Simulation summary

Crystal & Symmetry & System & Method & Density of states within about 0.4 eV of the Fermi level [states/eV per atom] \\
\hline
Ni$_2$Cu$_7$ & No. 189 & neutral V$_{Cu}$ (11-fold site), 27 atoms/cell & r2SCAN meta-GGA & 0.659 \\